First-principles data

* AlMe3 adsorbed on amorphous SiO2 with 4.1 OH per nm², coverage 0.69 per nm², intact: HSE06-D3//r2SCAN+rVV10 (remark: the same calculation in r2SCAN+rVV10 missed its lab check; one small patch, and a learned potential made the glass; the surface is metastable, as it has a lower form; at best metastable, as a reacted form is lower in r2SCAN+rVV10) E_ads (vs. ½ Al2Me6) -0.58 eV
* amorphous-phase InGaZnO4, Zn atom (bonded to 5 O; to 4 O without the defect; 2.69 Å from the defect) at interstitial H (charge -1; as a hydroxyl; nearest metals Zn at 2.3 Å, Ga at 2.4 Å, Zn at 2.6 Å, Ga at 2.7 Å and Zn at 2.7 Å): r2SCAN meta-GGA (remark: not checked against measurements; a learned potential made the glass; the structure isn't a minimum in HSE06; it may ionize in a larger cell; metals trap two of the electrons, and in HSE06 such forms are almost never as stable as charge +1; includes a lasting rearrangement of the glass; without the cell's charged background, about 0.2 eV higher per unit of positive charge; with the core hole its sign may differ) initial-state ΔBE(Zn 1s) vs. the Zn mean in the defect-free film 0.01 eV, initial-state ΔBE(Zn 1s) vs. the same atom without the defect -0.20 eV